compound & theory & areal energy density of the interface [J/m2] \\
\hline
molybdenum/AlGaSb2(110) metal-semiconductor junction & DFT-r2SCAN & 0.83 \\
nickel monoaluminide/aluminum nitride (0001) metal-semiconductor junction & DFT-r2SCAN & 2.23 \\
ScCo/gallium antimonide (100) metal-semiconductor junction & DFT-r2SCAN & 0.24 \\
yttrium antimonide/β-Ga2O3(-201) metal-semiconductor junction & DFT-r2SCAN & -2.66 \\